Simulation summary

Q: What does DFT-r2SCAN give for a randomly mixed alloy of CuSc$_{0.767}$In$_{0.233}$O$_2$ in R$\bar{3}$m?
A: The ⟨d$_{NN}$(In–O)⟩ is 2.18 Å and the ⟨d$_{NN}$(Sc–O)⟩ is 2.12 Å.

Q: What does r2SCAN with HSE06 band edges give for Li$_\text{Hg}$ in HgCu$_2$SiTeS$_3$ in Cm (in the growth limit that most favours this defect) (remark: further charges may be stable)?
A: The defect formation energy of the -1 charge state for E$_F$ at the valence band edge is 0.29 eV.

Task: estimate the r2SCAN with HSE06 band edges result for Al vacancy in AgAlP2S6 in Fdd2 (in the growth that favours it most) (remark: further charges may be stable).
Answer: defect formation energy of the +2 charge state for E$_F$ at the valence band edge 2.81 eV, defect formation energy of the +1 charge state for E$_F$ at the valence band edge 3.15 eV, defect formation energy of the 0 charge state for E$_F$ at the valence band edge 2.67 eV, defect formation energy of the -1 charge state for E$_F$ at the valence band edge 3.76 eV and defect formation energy of the -3 charge state for E$_F$ at the valence band edge 5.95 eV

Task: estimate the DFT-r2SCAN result for V$_\text{Ru}^{0}$ in Ru$_2$CaAs$_2$ in I4/mmm (Ru-rich chemical potentials).
Answer: E$_{form}$ 0.75 eV

Task: estimate the DFT-HSE06 result for S$_\text{i}$ in Zn$_4$Se$_3$S in P$\bar{4}$3m.
Answer: emission FWHM at 300 K for electron capture in charge state +1 0.40 eV

Q: What does r2SCAN with HSE06 band edges give for V$_\text{F}$ in tetragonal lanthanum oxide fluoride (remark: further charges may be stable)?
A: The unpaired electron count at charge +1 is 0.00, the unpaired electron count at charge 0 is 1 and the unpaired electron count at charge -1 is 0.00.

Q: What does r2SCAN with HSE06 band edges give for H$_\text{i}$ in BaZnBO$_3$F in P$\bar{6}$?
A: The (+1/-1) charge transition level above the VBM is 3.24 eV and the (+1/-1) charge transition level below the CBM is 2.23 eV.

Task: estimate the r2SCAN+rVV10 with HSE06 band edges result for V$_\text{Zn}$ in defect chalcopyrite zinc aluminum telluride (in the growth limit that most favours this defect) (remark: further charges may be stable).
Answer: defect formation energy of the -1 charge state for E$_F$ at the valence band edge 1.84 eV and defect formation energy of the -2 charge state for E$_F$ at the valence band edge 2.82 eV